Calculated properties

monoclinic CoAl$_2$Ge$_2$ (C2/m) / r2SCAN meta-GGA / density of states within about 0.2 eV of the Fermi level: 0.318 states/eV per atom
tetragonal PdNiSn$_2$ (P4mm), +1.5% biaxial strain in the (001) plane / LAK / density of states within about 0.2 eV of the Fermi level: 0.356 states/eV per atom / mean Fermi velocity: 6.410 10⁵ m/s
rhombohedral MgCdPt$_3$Si (R3m) / HSE06 hybrid DFT / density of states within about 0.2 eV of the Fermi level: 0.158 states/eV per atom
orthorhombic Ni$_3$Cu$_3$Ga$_2$ (Pmmm) / HSE06 hybrid DFT / density of states within about 0.2 eV of the Fermi level: 0.186 states/eV per atom / shear modulus (Hill average): 70.11 GPa / Young's modulus (Hill average): 183.4 GPa / Poisson's ratio (Hill average): 0.308 / longitudinal speed of sound in a polycrystal: 5.310 km/s / transverse speed of sound in a polycrystal: 2.797 km/s